Computed values

Q: What does r²SCAN give for interstitial Co in 3C-SiC [F-43m] (remark: a lower state may be missing)?
A: The unpaired electron number in the q = +3 state is 0.0, the unpaired electron number in the q = +2 state is 1, the unpaired electron number in the q = +1 state is 2, the unpaired electron number in the q = 0 state is 1, the unpaired electron number in the q = -1 state is 0.0 and the μ_Co in the PAW sphere at defect charge state q = +2 is 0.83 μ_B.

Q: What does r²SCAN give for Sr on Ga's site in β-Ga2O3 [C2/m] (on the 4i site with 6 O neighbours at a mean 2.00 Å)?
A: The unpaired electron number in the q = 0 state is 1 and the unpaired electron number in the q = -1 state is 0.0.

Q: What does r²SCAN give for a Co-on-Ga substitution in monoclinic ordered Ga0.125Al0.875N [Cm] (alloy with an ordered atomic arrangement)?
A: The unpaired electron number in the q = +2 state is 0.0, the unpaired electron number in the q = 0 state is 4, the unpaired electron number in the q = -1 state is 3, the μ_Co in the PAW sphere at defect charge state q = 0 is 2.85 μ_B and the μ_Co in the PAW sphere at defect charge state q = -1 is 2.48 μ_B.

Task: estimate the r²SCAN result for interstitial Mn in ZrO2 [P42/nmc] (remark: a lower state may be missing).
Answer: unpaired electron number in the q = -1 state 2

Q: What does r²SCAN give for interstitial Ni in alpha-AlF3 [R-3c] (remark: a lower state may be missing)?
A: The unpaired electron number in the q = +2 state is 2, the unpaired electron number in the q = +1 state is 1, the unpaired electron number in the q = 0 state is 0.0, the unpaired electron number in the q = -1 state is 1, the unpaired electron number in the q = -2 state is 0.0 and the μ_Ni in the PAW sphere at defect charge state q = +2 is 1.77 μ_B.

Task: estimate the r2SCAN+rVV10 result for a W-on-Cd substitution in wurtzite cadmium sulfide (remark: the spin is unsure).
Answer: unpaired electron number in the q = +3 state 1, unpaired electron number in the q = +2 state 2, μ_W in the PAW sphere at defect charge state q = +3 0.75 μ_B and μ_W in the PAW sphere at defect charge state q = +2 1.49 μ_B

Task: estimate the r²SCAN result for interstitial Ag in zinc-blende AlAs [F-43m] (remark: a lower state may be missing; the spin is unsure).
Answer: unpaired electron number in the q = +1 state 0.0, unpaired electron number in the q = 0 state 1 and μ_Ag in the PAW sphere at defect charge state q = 0 0.15 μ_B

Task: estimate the r²SCAN result for Ta at an interstitial site in orthorhombic ordered Hf0.5Zr0.5O2 [Cmmm] (remark: the spin is unsure; a lower state may be missing).
Answer: unpaired electron number in the q = +5 state 0.0, unpaired electron number in the q = +3 state 0.0, unpaired electron number in the q = +2 state 1, unpaired electron number in the q = +1 state 0.0, unpaired electron number in the q = 0 state 1 and unpaired electron number in the q = -1 state 0.0